{"compound": "Os2Ti5O2", "space_group": "I4/mmm", "system": "(001) surface plane, slab: large", "method": "RPBE", "Ead of H using RPBE [eV]": 0.24}
{"compound": "Co2Mg3", "space_group": "P4_132", "system": "(210) surface plane", "method": "RPBE", "Ead of H using RPBE [eV]": -0.55}
{"compound": "CaCu2SiS4", "space_group": "I-42m", "system": "(001) surface", "method": "RPBE", "Ead of H using RPBE [eV]": 1.30}
{"compound": "Ti2Cu12O", "space_group": "P-3", "system": "(0001) surface, slab: large", "method": "RPBE", "Ead of H using RPBE [eV]": -0.78, "Ead of Cl using RPBE [eV]": -1.99, "ΔE_H* − ΔE_Cl* (RPBE) [eV]": 1.20}
{"compound": "Ni2Cu14Te15", "space_group": "Pm", "system": "(001) surface plane, slab: large", "method": "RPBE", "Ead of H using RPBE [eV]": -0.24, "Ead of S using RPBE [eV]": -1.17, "ΔE_H* − ΔE_S* (RPBE) [eV]": 0.92}
{"compound": "Hf3Si3SbAs2", "space_group": "C2/m", "system": "(001) surface plane, slab: large", "method": "RPBE", "Ead of H using RPBE [eV]": -0.13}
{"compound": "Mo3S3I", "space_group": "R-3", "system": "(10-11) surface plane", "method": "RPBE", "Ead of H using RPBE [eV]": 0.30, "E_ads of OH (RPBE) [eV]": 0.18, "ΔE_H* − ΔE_OH* from RPBE [eV]": 0.11}
{"compound": "Cd8K16OTe15", "space_group": "Pmn2_1", "system": "(010) surface plane", "method": "RPBE", "remark": "relaxed again to a volume 14% larger than its try's", "Ead of H using RPBE [eV]": -0.05}
{"compound": "ZrSc3N4", "space_group": "I4/mmm", "system": "(100) surface plane, slab: large", "method": "RPBE", "Ead of H using RPBE [eV]": 0.39}
{"compound": "Ni6SnSb", "space_group": "Pmmn", "system": "(001) surface, slab: large", "method": "RPBE", "Ead of H using RPBE [eV]": -0.41, "Ead of Cl using RPBE [eV]": -0.48, "ΔE_H* − ΔE_Cl* (RPBE) [eV]": 0.08}
{"compound": "TaWMnSi6", "space_group": "I4mm", "system": "(110) surface, slab: large", "method": "RPBE", "Ead of H using RPBE [eV]": -0.29}
{"compound": "ScMn6Sn7", "space_group": "R3m", "system": "(0001) surface, slab: large", "method": "RPBE", "Ead of H using RPBE [eV]": -0.32, "Ead of Cl using RPBE [eV]": -0.58, "ΔE_H* − ΔE_Cl* (RPBE) [eV]": 0.26}
{"compound": "AlGaMo", "space_group": "P3_212", "system": "(0001) surface plane", "method": "RPBE", "Ead of H using RPBE [eV]": -0.23}
{"compound": "Ru2ThSi2", "space_group": "I4/mmm", "system": "(001) surface plane", "method": "RPBE", "Ead of H using RPBE [eV]": -0.10}
{"compound": "Cu3S2", "space_group": "P-42_1m", "system": "(101) surface plane, slab: large", "method": "RPBE", "Ead of H using RPBE [eV]": 0.01}
{"compound": "MnPt4", "space_group": "C2/m", "system": "(001) surface", "method": "RPBE", "Ead of H using RPBE [eV]": -0.23}